Within RPBE ΔSCF on r2SCAN+rVV10 geometries, a surface Rh atom (bonded to 9 Rh, and to Cl and Nb of the adsorbate; 0.2 Å above the adsorbate-free surface's top heavy atom; one of 2 alike) beside intact adsorbed NbCl5 on uncovered (111) face of rhodium (coverage = 1.01/nm2) (remark: its lab check passed, but had no case like this; at best metastable, as a reacted form is lower) is found to have a core-level Rh 3d5/2 binding energy (from the Fermi level, calibrated to one measured line) of 307.01 eV and a core-level Rh 3d5/2 binding-energy shift (relative to the substrate's own line) of -0.20 eV.